| Crystal | Space group | Functional | Remark | Enthalpy of mixing ΔH_mix from the P4/mmm end members Pt2CuAl and Ag2CuAl [meV/atom] |
|---|---|---|---|---|
| orthorhombic AgPt3Cu2Al2 | Fmmm | r2SCAN meta-GGA | doubtful: the cell and its end members may not have kept one structure | -2.410 |